Within LAK on r2SCAN geometries, an In atom (bonded to 5 O at 2.08 to 2.28 Å) in amorphous InGaZnO4 (defect-free, quenched sample 5) (remark: such values missed their lab check, which had only other elements; a learned potential made the glass) is found to have a quadrupole coupling C_Q of ¹¹⁵In of 113 MHz.